Simulation summary

| Compound | Symmetry | Method | RPA formation energy of the compound per Sn atom [eV] |
|---|---|---|---|
| Y-Sn compound YSn | Cmcm | derived from the RPA on formation and cohesion (on r2SCAN's orbitals) | -1.80 |
| L12 LaSn3 | Pm-3m | derived from the RPA on formation and cohesion (on r2SCAN's orbitals) | -0.81 |